With DFT (PBEsol), we obtain for Ge3SnSi2N8 [R-3m] an energy of mixing from Ge3Si3N8 and Ge3Sn3N8 in the R-3m structure of 78.50 meV/atom.